DFT results

When Mg2BaSb2 (space group P-3m1) is calculated with r2SCAN, the calculated least direct gap is 1.97 eV.
When InCa (space group Pm-3m) is calculated with r2SCAN, the bulk modulus is 38 GPa.
We ran r2SCAN+rVV10 on RbLaSe2 (space group R-3m) and found that its formation energy is -2.1 eV/atom.
When V2MnAg3O8 (space group C2/m) is calculated with r2SCAN+U, the density is 5.63 g/cm³ and the energy above competing phases is 8 meV/atom.
We ran PBE on RuNdSi3 (space group I4mm) and found that its volume is 18 Å³/atom.
We ran r2SCAN on Y3La2Sb3As (space group P63/mcm) and found that its density is 6.35 g/cm³, its energy above competing phases is 93 meV/atom, its cohesive energy is 4.73 eV/atom and its states at Fermi level is 0.72 per eV per atom.
We ran r2SCAN on Na2Au2In (space group P-3m1) and found that its formation energy is -0.3 eV/atom.
When LiPt2O3 (space group C2/m) (no spin) is calculated with r2SCAN, the formation energy is -0.8 eV/atom.